Simulation summary

1. TiO2 in the rutile structure with La on 2 of the Ti sites and 1 O site left vacant in 8 formula units, lowest arrangement found, (110) film clamped to the lattice of SnO2, space group P1, the ideal rutile cell's axes a ≤ b, single domain at 0 K and fixed strain: r2SCAN+rVV10 with PBEsol's Born charges and ε∞ (remark: this method missed its lab check; the rutile cell is probably only metastable; the rutile cell is partly reconstructed; functionals disagree on how polar it is; for one orientation of the dopants; undoped rutile TiO2 comes out much too soft) mean static dielectric constant ε0 25.2, out-of-plane static dielectric constant 15.9, εs along a 19.3, static εr along b 19.4, εc(0) 36.8
2. aqueous [MoO2(OH)(H2O)3]⁺ ion, distorted octahedral, singlet: B3LYP-D4/C-PCM with no outer waters bond distance d(O–H) for the H with the most positive atomic charge 0.974 Å, zero-point vibrational energy (ZPVE) 247.7 kJ mol⁻¹, ligancy of Mo 6
3. gaseous GeCl3(StBu), name: (tert-butanethiolato)trichlorogermane: binary-encounter-Bethe (BEB) theory on Hartree-Fock orbitals with an ωB97M-V threshold (remark: not checked against measurements) Maxwellian electron-impact ionization rate coefficient at Te = 2 eV 4.2e-16 m³/s, Maxwellian electron-impact ionization rate coefficient at Te = 3 eV 4e-15 m³/s, Maxwellian electron-impact ionization rate coefficient at Te = 5 eV 2.9e-14 m³/s, Maxwellian electron-impact ionization rate coefficient at Te = 10 eV 1.6e-13 m³/s
4. H_O (one H on an O site) in amorphous InGaZnO4, mean over 3 sites with 3 In + 1 Ga around the site: HSE06 (remark: a learned potential made the glass; not checked against measurements; in r2SCAN it would probably ionise first at some sites) Ea,min of a single metal-to-metal H hop, q = +1 1.89 eV